Computed values

gas-phase protolysis Cu(iPr-amd) + H2O2 → Cu(OOH) + HiPr-amd, HiPr-amd: N,N'-diisopropylacetamidine, iPr-amd: N,N'-diisopropylacetamidinate by collision-limit rate theory on ωB97M-V//ωB97X-D3(BJ) (remark: this method missed its lab check on rates; no saddle was found, and the real rate may be far lower; the pair may be trapped as a complex) -> log₁₀ of an upper limit to the reaction efficiency per collision at 100 °C in the high-pressure limit -4.9, log₁₀ of an upper limit to the reaction efficiency per collision at 200 °C in the high-pressure limit -3.5, log₁₀ of an upper limit to the reaction efficiency per collision at 300 °C in the high-pressure limit -2.6, log₁₀ of an upper limit to the reaction efficiency per collision at 400 °C in the high-pressure limit -2.0
bimolecular gas-phase exchange Sc(CH3)2Br + Al(CH3)3 → Sc(CH3)3 + Al(CH3)2Br by collision-limit rate theory on ωB97M-V//ωB97X-D3(BJ) (remark: not checked against measurements; no saddle was found, and the real rate may be far lower; the pair may be trapped as a complex) -> log₁₀ of an upper limit to the reaction efficiency per collision at 100 °C in the high-pressure limit -8.8, log₁₀ of an upper limit to the reaction efficiency per collision at 200 °C in the high-pressure limit -6.8, log₁₀ of an upper limit to the reaction efficiency per collision at 300 °C in the high-pressure limit -5.4, log₁₀ of an upper limit to the reaction efficiency per collision at 400 °C in the high-pressure limit -4.5
the gas-phase ligand exchange Sc(CH3)2Cl + Al(CH3)3 → Sc(CH3)3 + Al(CH3)2Cl by collision-limit rate theory on ωB97M-V//ωB97X-D3(BJ) (remark: not checked against measurements; no saddle was found, and the real rate may be far lower; the pair may be trapped as a complex) -> log₁₀ of an upper limit to the reaction efficiency per collision at 100 °C in the high-pressure limit -8.3, log₁₀ of an upper limit to the reaction efficiency per collision at 200 °C in the high-pressure limit -6.4, log₁₀ of an upper limit to the reaction efficiency per collision at 300 °C in the high-pressure limit -5.1, log₁₀ of an upper limit to the reaction efficiency per collision at 400 °C in the high-pressure limit -4.2
the gas-phase protolysis TiH2CpCl + H2 → TiH3Cp + HCl by collision-limit rate theory on ωB97M-V//ωB97X-D3(BJ) (remark: this method missed its lab check on rates; no saddle was found, and the real rate may be far lower) -> log₁₀ of an upper limit to the reaction efficiency per collision at 100 °C in the high-pressure limit -26.8, log₁₀ of an upper limit to the reaction efficiency per collision at 200 °C in the high-pressure limit -20.9, log₁₀ of an upper limit to the reaction efficiency per collision at 300 °C in the high-pressure limit -17.1, log₁₀ of an upper limit to the reaction efficiency per collision at 400 °C in the high-pressure limit -14.4
bimolecular gas-phase exchange NbF5 + Ga(CH3)3 → Nb(CH3)F4 + Ga(CH3)2F by collision-limit rate theory on ωB97M-V//ωB97X-D3(BJ) (remark: not checked against measurements; no saddle was found, and the real rate may be far lower) -> log₁₀ of an upper limit to the reaction efficiency per collision at 100 °C in the high-pressure limit -2.8, log₁₀ of an upper limit to the reaction efficiency per collision at 200 °C in the high-pressure limit -2.0, log₁₀ of an upper limit to the reaction efficiency per collision at 300 °C in the high-pressure limit -1.5, log₁₀ of an upper limit to the reaction efficiency per collision at 400 °C in the high-pressure limit -1.1
bimolecular gas-phase exchange TaHI4 + BH3 → TaH2I3 + BH2I by collision-limit rate theory on ωB97M-V//ωB97X-D3(BJ) (remark: not checked against measurements; no saddle was found, and the real rate may be far lower; the pair may be trapped as a complex) -> log₁₀ of an upper limit to the reaction efficiency per collision at 100 °C in the high-pressure limit -6.8, log₁₀ of an upper limit to the reaction efficiency per collision at 200 °C in the high-pressure limit -5.1, log₁₀ of an upper limit to the reaction efficiency per collision at 300 °C in the high-pressure limit -4.0, log₁₀ of an upper limit to the reaction efficiency per collision at 400 °C in the high-pressure limit -3.2